First-principles data

| Formula | Space group | Case | Theory | Remark | Result |
|---|---|---|---|---|---|
| MgMn2Zn3Se6 | P-62m | - | PBEsol | doubtful: the cell and its end members may not have kept one structure | ΔH_mix relative to MgMn₅Se₆ (P6̄2m) and MgZn₅Se₆ (P6̄2m) 4.709 meV atom⁻¹ |
| MnFe7 | Cmmm | (100) surface, 5.6 Å film | HSE06 | - | magnetization M 3.1 μB per atom |
| AgInS₂ | Pmn2₁, #31 | - | r2SCAN | - | N(E) within ~0.2 eV of EF 0.039 states/eV per atom |
| U₃Fe₂Si₇ | P2/m, #10 | La_U defect (next to 2 Fe and 12 Si), 1/6 substitution | LDA | - | N(E) within ~0.4 eV of EF 1.432 states/eV per atom; electron spin polarization in an energy window around EF 41.93 %; M_tot per cell 5.491 μ_B; highest spin magnetic moment among all atomic sites 1.339 μ_B |
| Be3N2 | P63/mmc | (10-10) surface, 9.8 Å film | r2SCAN | - | ionization potential (IP) 5.2 eV |
| Sr4TiCoO8 | Cmmm | neutral O interstitial, 28-atom cell, from the pure elements | r2SCAN+rVV10 | doubtful: it includes the strain energy of another functional's geometry | formation enthalpy 0.6 eV |
| NbGa | I4₁/amd, #141 | (001) surface plane, film thickness 19.7 Å | PBEsol | - | N(E) within ~0.2 eV of EF 0.538 states/eV per atom |
| Ni₂AgSn₄ | C2/m, #12 | - | PBEsol | - | average volume per atom 19 Å³ per atom |
| Mg₄ScZn₅ | P4/mmm, #123 | (101) surface plane, film thickness 12.8 Å | PBEsol | doubtful | N(E) within ~0.2 eV of EF 0.509 states/eV per atom |
| KP | P212121 | (100) surface, 15.0 Å film | PBEsol+D3(BJ) | - | electron affinity (EA) 2.4 eV |
| Sr₂Ni₂As₂N | C2/m, #12 | Ge_As defect, 1/8 substitution | HISS | - | N(E) within ~0.4 eV of EF 0.356 states/eV per atom |
| Nb₃Al₈ | C2/m, #12 | (100) surface plane, film thickness 13.8 Å | r2SCAN | - | WF 4.0 eV |
| Ni₂B | I4/mcm, #140 | Mn_Ni defect, 1/16 substitution | LDA | doubtful: it includes the strain energy of another functional's geometry | substitution energy E_sub 0.6 eV |
| TaAu5 | Amm2 | (010) surface, 5.6 Å film | PBEsol | doubtful: the cells may differ in a second way, such as a distortion that only some of them made, so their differences needn't come from the stated change | average nearest-neighbour interatomic distance 2.664 Å; extent of the slab's atomic coordinates along the surface normal 5.793 Å; shortest interatomic contact 2.624 Å |
| Ca2MgRh2 | P4/mbm | - | PBEsol | - | C33 103.8 GPa; C44 31.93 GPa; ν (Hill average) 0.301; longitudinal wave speed cL in a polycrystal 4.662 km s⁻¹; aggregate shear-wave velocity VS 2.487 km s⁻¹; θD from the mean sound velocity 301.1 K |
| HfZr₆Ti₅Fe₂Se₄ | Cm, #8 | - | PET-OMat-S (machine-learned potential) | - | average volume per atom 18 Å³ per atom |
| TiCoNiZn | F4̄3m, #216 | (110) surface plane, film thickness 8.1 Å | HSE06 | - | WF 4.4 eV |
| TiTaW₂ | Imm2, #44 | (010) surface plane, film thickness 4.5 Å | vdW-DF2 | - | N(E) within ~0.2 eV of EF 1.419 states/eV per atom |
| MnHfSb₂ | P3̄m1, #164 | - | r2SCAN | - | calculated band gap Eg 0.0 eV |
| La₃Ir₃Ga₂ | Cmcm, #63 | - | r2SCAN | - | N(E) within ~0.4 eV of EF 0.618 states/eV per atom |
| RaHfS₃ | Pm, #6 | Hfᵢ⁰ defect, 30 atoms per supercell | PBEsol | - | maximum host-atom displacement Δr_max 0.837 Å |
| MgTe | Pmmn | (010) surface, 7.0 Å film | HSE06 | - | average nearest-neighbour interatomic distance 2.753 Å; extent of the slab's atomic coordinates along the surface normal 4.695 Å; shortest interatomic contact 2.730 Å |
| CaLa2SbN | P4/mmm | neutral O interstitial, 30-atom cell | r2SCAN | - | maximum host-atom displacement Δr_max 0.385 Å |
| TaFeAs | P6̄2m, #189 | - | r2SCAN | doubtful: it relaxed to a cell whose proportions differ from the given one's by over 8% | magnetization M 0.8 μB per atom |
| Be2AlGaSi2N6 | P1 | - | PBEsol | - | formation energy -1.2 eV/atom |
| LaAuGe | P6̄m2, #187 | Zn_Ge defect, 1/12 substitution | PBEsol | - | substitution energy E_sub 0.7 eV |
| TiCoGe₂ | P4/nmm, #129 | (100) surface plane, film thickness 3.7 Å | r2SCAN+rVV10 | - | surface energy γ 1.6 J/m^2 |
| ilmenite-type ZnGeO3 | R-3 | Te substituting for Zn, 1 in 8 | PBEsol | - | substitution energy E_sub 5.3 eV |
| SrIn2P2 | R-3m | (11-20) surface, 6.1 Å film | HSEsol | - | calculated band gap Eg 0.3 eV |
| TaSn4Se10 | P-3m1 | neutral Se vacancy (site 5 of 5), 45-atom cell | r2SCAN+D3(BJ) | - | average outward movement of the atoms coordinating the defect site 0.046 Å |
| Ta₇NbN₄ | P3m1, #156 | - | r2SCAN | - | N(E) within ~0.4 eV of EF 0.416 states/eV per atom |
| Cs₂PtH₄ | P4₂/mnm, #136 | (100) surface plane, film thickness 6.1 Å | r2SCAN | - | ionization potential (IP) 4.3 eV |